Computed values

| Formula | Space group | System | Method | Remark | Isotropic component of the aluminum-27 hyperfine interaction [MHz] | b(²⁷Al) = (A∥ − A_iso)/2 [MHz] |
|---|---|---|---|---|---|---|
| AlN (aluminum nitride) | - | C substitutional on N (C_N), charge 0, spin 1/2, about Cs symmetry, nucleus: Al with 4 N at 1.89 to 1.92 Å, 4.79 Å from the atom with the most spin | r2SCAN on HSE06 geometries | the isotropic part lacks core polarization | 6.39 | 1.54 |
| theta-Al2O3 | C2/m | vacancy of Al, charge -2, spin 1/2, on the Al site with 4 O at a mean 1.77 Å, about Cs symmetry, nucleus: Al with 4 O at 1.75 to 1.77 Å, 4.31 Å from the atom with the most spin, mean of 2 alike | HSE06 | the isotropic part lacks core polarization | 0.72 | 0.36 |